Crystal & Symmetry & System & Theory & Remark & Result \\
\hline
AlAsO$_{4}$ & Cmcm & - & r²SCAN & - & lowest optical phonon at the zone centre (negative if imaginary) 173.0 cm⁻¹; mean lattice thermal conductivity at 300 K 17.73 W/(m K); mean lattice thermal conductivity at 300 K with a single isotope of each element 17.75 W/(m K) \\
Nb$_{6}$MoRh & Cmmm & - & GGA-PBEsol & - & lowest optical phonon at the zone centre (negative if imaginary) 142.4 cm⁻¹; electron-phonon coupling constant λ 0.304; electrons' mean free path at 300 K 9.748 nm \\
SrLaGe$_{4}$ & I$\bar{4}$m2 & - & GGA-PBEsol & - & lowest optical phonon at the zone centre (negative if imaginary) 40.00 cm⁻¹; resistivity from phonons at 300 K (in the basal plane) 93.96 μΩ cm; resistivity from phonons at 300 K (along c) 77.04 μΩ cm; electron-phonon coupling constant λ 1.005; electrons' mean free path at 300 K 2.623 nm \\
HfTiSi & P4/nmm & - & PET-OMat-S (machine-learned potential) & - & lowest optical phonon at the zone centre (negative if imaginary) 98.39 cm⁻¹ \\
cubic CsHgCl$_{3}$ & Pm$\bar{3}$m & - & PBEsol+SOC & - & lowest optical phonon at the zone centre (negative if imaginary) 36.85 cm⁻¹ \\
YCu3Zn2 & Cmmm & - & PET-MAD-S 1.6 (machine-learned potential) & - & lowest optical phonon at the zone centre (negative if imaginary) 76.83 cm⁻¹ \\
TiCu3 & Pm-3m & - & GGA-PBEsol & - & lowest optical phonon at the zone centre (negative if imaginary) 137.5 cm⁻¹ \\
PtNi$_{3}$Si$_{2}$ & P4mm & - & GGA-PBEsol & - & lowest optical phonon at the zone centre (negative if imaginary) 103.2 cm⁻¹; resistivity from phonons at 300 K (in the basal plane) 15.89 μΩ cm; resistivity from phonons at 300 K (along c) 21.86 μΩ cm; electron-phonon coupling constant λ 0.168; electrons' mean free path at 300 K 15.52 nm \\
MnAuNi & I4mm & - & PET-OMat-S (machine-learned potential) & not the ground state & lowest optical phonon at the zone centre (negative if imaginary) 137.9 cm⁻¹ \\
HfZr$_{3}$Au$_{2}$ & P4mm & - & HSE & - & lowest optical phonon at the zone centre (negative if imaginary) 60.32 cm⁻¹ \\
cubic Cu$_{3}$N & - & (001) in-plane biaxial strain of +2.25%, no out-of-plane cell relaxation & PET-OMat-S (machine-learned potential) & - & lowest optical phonon at the zone centre (negative if imaginary) 92.95 cm⁻¹ \\
skippenite (Bi$_{2}$Se$_{2}$Te) & - & - & PET-OMat-S+D3(BJ) (machine-learned potential) & - & lowest optical phonon at the zone centre (negative if imaginary) 46.41 cm⁻¹ \\